Calculated properties

Ir(111) with one Ir atom 4.4 Å below the surface replaced by P
functional: rev-vdW-DF2
height of P above the clean surface's top atoms: -4.41 Å
displacement of P from the lattice site: 0.41 Å
distance from P to the nearest Ir: 2.39 Å
Bader charge of P: 0.20 e
largest displacement of a host atom: 0.09 Å

diamond-cubic Ge in Fd-3m, interstitial Au, charge +1, no free-carrier scattering
functional: PBEsol (partly with r2SCAN force constants) + T-matrix and Boltzmann transport
remark: the same calculation in r2SCAN missed its lab check on dopants that give free carriers; the host's gap nearly or wholly closes in this functional; rough, as an atom is too loosely held to be harmonic; sensitive to a small gap between the defect's levels
threshold defect concentration (lowering the lattice thermal conductivity at 300 K by 10%): 3.2e+18 cm⁻³
threshold defect concentration (lowering the lattice thermal conductivity at 300 K by 50%): 6.6e+19 cm⁻³

amorphous In-Ga-Zn-O (In:Ga:Zn = 1:2:1), O atom (of those within 4 Å) whose 1s level changes most at an O vacancy (charge 0)
functional: r2SCAN with a full core hole
remark: such values missed their lab check; a learned potential made the glass; some sites include a lasting rearrangement of the glass
onset of the O K-edge absorption (where the cross-section reaches 0.25 Mb, with 1 eV broadening, calibrated to ZnO's measured peak, mean over 16 sites): 531.94 eV
onset of the O K-edge absorption (where the cross-section reaches 0.25 Mb, with 1 eV broadening, calibrated to ZnO's measured peak, lowest of 16 sites): 530.54 eV
onset of the O K-edge absorption (where the cross-section reaches 0.25 Mb, with 1 eV broadening, calibrated to ZnO's measured peak, highest of 16 sites): 532.85 eV
scatter (1σ) of the onset of the O K-edge absorption (over 16 sites): 0.63 eV
onset of the O K-edge absorption (where the cross-section reaches 0.25 Mb, with 1 eV broadening, calibrated to ZnO's measured peak, mean over the 4 sites where it's bonded to 2 Ga and 1 Zn): 532.31 eV
onset of the O K-edge absorption (where the cross-section reaches 0.25 Mb, with 1 eV broadening, calibrated to ZnO's measured peak, mean over the 4 sites where it's bonded to 1 In, 1 Ga and 1 Zn): 531.71 eV

clean RuAl(110) slab, surface Ru atom (bonded to 6 Al and 4 Ru, and to C of the adsorbate; 0.2 Å above the adsorbate-free surface's top heavy atom) beside reacted CF3 (split into CF (on Ru) and 2 × F (on Al and Ru)), coverage = 1.00/nm2
functional: RPBE ΔSCF on r2SCAN+rVV10 geometries
remark: its lab check passed, but had no case like this; other products may be lower
core-level Ru 3d5/2 binding-energy shift (relative to the substrate's own line): 1.17 eV

gas-phase ligand-exchange reaction IrCl3 + Zn(C2H5)2 → Ir(C2H5)Cl2 + Zn(C2H5)Cl
functional: r2SCAN-D4//ωB97X-D3(BJ)
remark: not checked against measurements; a species has a lower, rearranged form; strong spin-orbit coupling is left out
reaction enthalpy at 298 K: -173.9 kJ/mol

reaction Rh(cod)(Cp)* → Rh(cyclo[CCHCHCHCH])(cod)* + H* on Rh(111), cod: 1,5-cyclooctadiene
functional: harmonic transition-state theory on RPBE//rev-vdW-DF2
log10 of the backward rate constant in s⁻¹ (300 °C, per site at unit coverages): -1.5
log10 of the reaction probability per collision from the gas (300 °C): -11.4

ScBr + O⁺ + 2e⁻ channel in the electron ionization of gas-phase ScOBr
functional: B2GP-PLYP-D3(BJ)//ωB97X-D3(BJ)
remark: not checked against measurements; a ground state's spin is unsure
thermochemical threshold energy at 0 K: 20.90 eV

substitutional F on the O site in amorphous In-Ga-O (In:Ga = 1:1), on O site, pre-defect bond distances to Ga/In/In = 1.83/2.11/2.16 Å, E_C − E_F = 0, w.r.t. ½F2 and ½O2
functional: DFT-r2SCAN
remark: a learned potential made the glass; not checked against measurements; one site in one model
formation energy (charge +1): -0.72 eV

Al2La in Fd-3m, La on Al's site paired with one Al vacancy
functional: RPBE
remark: the same calculation in r2SCAN missed its lab check on diffusion in compounds
effective formation energy (stoichiometric crystal at 300 °C): 2.38 eV

monoclinic ZrO2, Cu_Zr center, charge -2, spin 1/2, about C1 symmetry, nucleus: Zr with 7 O at 1.99 to 2.29 Å, 3.75 Å from the atom with the most spin
functional: PBEsol on HSE06 geometries
remark: hardly checked against measurements for such a metal; the isotropic part lacks core polarization
axial ⁹¹Zr hyperfine coupling b (A∥ = a + 2b): -1.32 MHz

amorphous In-Ga-Zn oxide (In:Ga:Zn = 2:3:1), O atom (bonded to 3 In; 3.10 Å from the defect) at interstitial H (charge -1; as H on metal; nearest metals Ga at 1.6 Å, In at 2.2 Å, Ga at 3.0 Å, Zn at 3.0 Å and Ga at 3.3 Å)
functional: LAK on r2SCAN geometries
remark: such values missed their lab check; a learned potential made the glass; usually not the lowest form at this charge; includes a lasting rearrangement of the glass
quadrupole coupling C_Q of ¹⁷O: 5.80 MHz

amorphous In-Ga-Zn-O (In:Ga:Zn = 4:2:3), O atom (neighbours In at 2.05 Å (which has 5 O), In at 2.10 Å (5 O), In at 2.11 Å (6 O)), melt-quench model no. 2, without defects, 1 eV smearing, energy calibration from the experimental ZnO peak position
functional: LAK with a full core hole on r2SCAN geometries
remark: such values missed their lab check; a learned potential made the glass
onset of the O K-edge absorption (where the cross-section reaches 0.25 Mb): 531.43 eV
centroid of the O K-edge absorption (over 528 to 548 eV): 538.28 eV
peak energy of the O K-edge absorption (1st of 2 peaks): 532.8 eV
peak energy of the O K-edge absorption (2nd of 2 peaks): 536.9 eV